Computed values

Calculations on Zn6FePtBa2 (Fm-3m) (at 8 gigapascals) with PBEsol+DMFT yield a highest long-lived on-site d-electron moment in the paramagnetic (PM) phase of 0.179 μB, a largest instantaneous d-electron local moment of 1.607 μB and a quasiparticle mass enhancement factor m*/mb of 1.101.
With PBEsol+DMFT, we obtain for Fe7AlN2 (P4/mmm) a highest long-lived on-site d-electron moment in the paramagnetic (PM) phase of 2.706 μB and a largest instantaneous d-electron local moment of 2.879 μB.
Calculations on manganese aluminum boride MAB phase (Cmmm) (biaxial ε∥ = +2.4%, (001) plane) with PBEsol+DMFT yield a highest long-lived on-site d-electron moment in the paramagnetic (PM) phase of 0.532 μB, a largest instantaneous d-electron local moment of 1.901 μB and a quasiparticle mass enhancement factor m*/mb of 1.678.
With PBEsol+DMFT, we obtain for Ni4B (R-3m) a highest long-lived on-site d-electron moment in the paramagnetic (PM) phase of 0.504 μB, a largest instantaneous d-electron local moment of 1.039 μB and a quasiparticle mass enhancement factor m*/mb of 2.166.